TiMoNbIr (space group F-43m) was studied in DFT (r2SCAN), where its formation energy equals -0.38 eV atom⁻¹.
Al₃Ga₃Sb₄As₂ (space group P3m1, no. 156) was studied in DFT (r2SCAN) (remark: without LO-TO splitting), where its highest Γ-point phonon frequency equals 340 1/cm.
intermetallic Hf₈Rh₂AgAu (space group I4/mmm, no. 139) (-1% (110) biaxial strain) was studied in DFT (PBEsol) (remark: without LO-TO splitting), where its highest Γ-point phonon frequency equals 179 1/cm.
Within DFT (r2SCAN), intermetallic Ni₄Al (space group I4/m, no. 87) is found to have a volume per atom of 10.9 Å3/atom.